Simulation summary

IrSi (#62), freestanding 1.11-nm-thick (100)-oriented thin film, 12-atomic-layer slab, both surfaces Si-terminated, unrelaxed spacing of 1.00 Å to the subsurface Ir layer, T = 300 K, transport along [001]; PBEsol on rescaled r2SCAN geometries (remark: not checked against measurements); width-normalized ballistic conductance: 7.69 G₀/nm; ballistic conductance per unit cross-sectional area: 0.539 ×10¹⁵ S/m²; conductance per unit cross section relative to bulk in the ballistic limit: 1.63; electrical conductivity normalized to the bulk value for the same constant relaxation time: 1.62
Mo (#229), freestanding 0.91-nm-thick (111)-oriented thin film, number of atomic layers: 10, T: 300 K, transport axis: [1$\bar{2}$1]; RPBE on rescaled r2SCAN geometries (remark: not checked against measurements); width-normalized ballistic conductance: 6.65 G₀/nm; ballistic conductance per unit cross-sectional area: 0.562 ×10¹⁵ S/m²; conductance per unit cross section relative to bulk in the ballistic limit: 0.465; electrical conductivity normalized to the bulk value for the same constant relaxation time: 0.184
Cu (#225), freestanding 0.88-nm-thick (110)-oriented thin film, number of atomic layers: 7, T: 300 K, transport axis: [001]; RPBE on rescaled r2SCAN geometries (remark: not checked against measurements); width-normalised ballistic conductance for a chemical potential shift of -0.2 eV: 10.6 G₀/nm; width-normalised ballistic conductance for a chemical potential shift of -0.1 eV: 10.6 G₀/nm; width-normalised ballistic conductance for a chemical potential shift of +0.1 eV: 10.9 G₀/nm; width-normalised ballistic conductance for a chemical potential shift of +0.2 eV: 11.0 G₀/nm
Ta (#229), freestanding 0.47-nm-thick (110)-oriented thin film, number of atomic layers: 2, T: 300 K, transport axis: [001]; RPBE on rescaled r2SCAN geometries (remark: not checked against measurements); width-normalized ballistic conductance: 13.7 G₀/nm; ballistic conductance per unit cross-sectional area: 2.25 ×10¹⁵ S/m²; conductance per unit cross section relative to bulk in the ballistic limit: 1.29; electrical conductivity normalized to the bulk value for the same constant relaxation time: 1.24
Ir (#225), freestanding 0.67-nm-thick (111)-oriented thin film, number of atomic layers: 3, T: 300 K, transport axis: [10$\bar{1}$]; RPBE on rescaled r2SCAN geometries (remark: not checked against measurements); width-normalised ballistic conductance for a chemical potential shift of -0.2 eV: 18.7 G₀/nm; width-normalised ballistic conductance for a chemical potential shift of -0.1 eV: 18.3 G₀/nm; width-normalised ballistic conductance for a chemical potential shift of +0.1 eV: 17.7 G₀/nm; width-normalised ballistic conductance for a chemical potential shift of +0.2 eV: 17.4 G₀/nm
Rh (Fm-3m), free-standing 0.94 nm thick (110) film, 7 atomic layers, 300 K, current along [1-10]; r2SCAN (remark: not checked against measurements; magnetic here, unlike the bulk, perhaps spuriously; functionals differ widely on its moments; another spin state competes); width-normalised ballistic conductance for a chemical potential shift of -0.2 eV: 20.0 G₀/nm; width-normalised ballistic conductance for a chemical potential shift of -0.1 eV: 20.8 G₀/nm; width-normalised ballistic conductance for a chemical potential shift of +0.1 eV: 21.5 G₀/nm; width-normalised ballistic conductance for a chemical potential shift of +0.2 eV: 20.7 G₀/nm
NiSi (#62), freestanding 1.17-nm-thick (010)-oriented thin film, 7 atomic layers thick, top surface covered by an ordered nitrogen overlayer at 3.5 atoms nm⁻², T = 300 K, current ∥ [100]; PBEsol on rescaled r2SCAN geometries (remark: not checked against measurements); width-normalised ballistic conductance for a chemical potential shift of -0.2 eV: 7.01 G₀/nm; width-normalised ballistic conductance for a chemical potential shift of -0.1 eV: 6.94 G₀/nm; width-normalised ballistic conductance for a chemical potential shift of +0.1 eV: 7.42 G₀/nm; width-normalised ballistic conductance for a chemical potential shift of +0.2 eV: 7.88 G₀/nm
MoSi$_2$ (#139), freestanding 0.39-nm-thick (001)-oriented thin film, 3-atomic-layer slab, both surfaces Si-terminated, unrelaxed spacing of 1.29 Å to the subsurface Mo layer, T = 300 K, transport along [110]; r2SCAN (remark: not checked against measurements; the relaxation wasn't fully converged; magnetic here, unlike the bulk, perhaps spuriously; functionals differ widely on its moments); width-normalized ballistic conductance: 5.22 G₀/nm; ballistic conductance per unit cross-sectional area: 1.03 ×10¹⁵ S/m²; conductance per unit cross section relative to bulk in the ballistic limit: 9.19; electrical conductivity normalized to the bulk value for the same constant relaxation time: 9.64; G↑/(G↑ + G↓) in the ballistic limit (↑ = majority spin): 38 %
Au (#225), freestanding 0.73-nm-thick (110)-oriented thin film, number of atomic layers: 5, T: 300 K, transport axis: [001]; PBEsol + non-self-consistent spin-orbit coupling on rescaled r2SCAN geometries (remark: not checked against measurements); width-normalised ballistic conductance for a chemical potential shift of -0.2 eV: 6.12 G₀/nm; width-normalised ballistic conductance for a chemical potential shift of -0.1 eV: 6.39 G₀/nm; width-normalised ballistic conductance for a chemical potential shift of +0.1 eV: 6.49 G₀/nm; width-normalised ballistic conductance for a chemical potential shift of +0.2 eV: 6.54 G₀/nm
MoP (P-6m2), free-standing 0.48 nm thick (0001) film, 3 atomic layers, both faces Mo-terminated, 300 K, current along [11-20]; PBEsol on rescaled r2SCAN geometries (remark: not checked against measurements); width-normalised ballistic conductance for a chemical potential shift of -0.2 eV: 8.71 G₀/nm; width-normalised ballistic conductance for a chemical potential shift of -0.1 eV: 7.80 G₀/nm; width-normalised ballistic conductance for a chemical potential shift of +0.1 eV: 8.01 G₀/nm; width-normalised ballistic conductance for a chemical potential shift of +0.2 eV: 8.52 G₀/nm
Co (#225), freestanding 0.69-nm-thick (100)-oriented thin film, number of atomic layers: 4, T: 300 K, transport axis: [001]; r2SCAN on rescaled PBEsol geometries (remark: not checked against measurements; a lower magnetic state may have been missed); width-normalised ballistic conductance for a chemical potential shift of -0.2 eV: 11.9 G₀/nm; width-normalised ballistic conductance for a chemical potential shift of -0.1 eV: 11.6 G₀/nm; width-normalised ballistic conductance for a chemical potential shift of +0.1 eV: 12.6 G₀/nm; width-normalised ballistic conductance for a chemical potential shift of +0.2 eV: 12.6 G₀/nm
Al3Sc (Pm-3m), free-standing 1.02 nm thick (100) film, 5 atomic layers, both faces Al-terminated, with 6 O atoms/nm² adsorbed in an ordered layer on the top face, 300 K, current along [011]; r2SCAN (remark: not checked against measurements); width-normalized ballistic conductance: 5.76 G₀/nm; ballistic conductance per unit cross-sectional area: 0.437 ×10¹⁵ S/m²; conductance per unit cross section relative to bulk in the ballistic limit: 0.765; electrical conductivity normalized to the bulk value for the same constant relaxation time: 0.663; ballistic conductance normalized to the clean-film value in the same crystallographic direction: 0.830
Al (Fm-3m), free-standing 0.69 nm thick (111) film, 3 atomic layers, with 7.3 O atoms/nm² adsorbed in an ordered layer on the top face, 300 K, current along [1-21]; r2SCAN (remark: not checked against measurements); width-normalised ballistic conductance for a chemical potential shift of -0.2 eV: 6.40 G₀/nm; width-normalised ballistic conductance for a chemical potential shift of -0.1 eV: 6.65 G₀/nm; width-normalised ballistic conductance for a chemical potential shift of +0.1 eV: 5.57 G₀/nm; width-normalised ballistic conductance for a chemical potential shift of +0.2 eV: 4.88 G₀/nm
Os (P63/mmc), free-standing 0.47 nm thick (10-10) film, 4 atomic layers, both faces Os-terminated and cut 0.79 Å above the next layer, 300 K, current along [0001]; r2SCAN (remark: not checked against measurements); width-normalised ballistic conductance for a chemical potential shift of -0.2 eV: 9.70 G₀/nm; width-normalised ballistic conductance for a chemical potential shift of -0.1 eV: 9.30 G₀/nm; width-normalised ballistic conductance for a chemical potential shift of +0.1 eV: 10.6 G₀/nm; width-normalised ballistic conductance for a chemical potential shift of +0.2 eV: 9.54 G₀/nm
TiN (#225), freestanding 0.37-nm-thick (111)-oriented thin film, conduction along [1$\bar{2}$1] at 300 K, 3 layers of atoms, each face ending in titanium; PBEsol on rescaled r2SCAN geometries (remark: not checked against measurements); width-normalized ballistic conductance: 6.09 G₀/nm; ballistic conductance per unit cross-sectional area: 1.29 ×10¹⁵ S/m²; conductance per unit cross section relative to bulk in the ballistic limit: 1.00; electrical conductivity normalized to the bulk value for the same constant relaxation time: 0.340; percentage of ballistic conductance from the spin channel that dominates transport: 50 %
CoSi (#198), freestanding 2.41-nm-thick (100)-oriented thin film, 44 atomic planes, Co/Si-terminated top and bottom, each cut 0.87 Å above the next Co/Si plane, 300 K, J ∥ lower-σ in-plane <100> axis; PBEsol + non-self-consistent spin-orbit coupling on rescaled r2SCAN geometries (remark: not checked against measurements; functionals differ widely on its moments); width-normalized ballistic conductance: 5.42 G₀/nm; ballistic conductance per unit cross-sectional area: 0.174 ×10¹⁵ S/m²; conductance per unit cross section relative to bulk in the ballistic limit: 2.34; electrical conductivity normalized to the bulk value for the same constant relaxation time: 1.94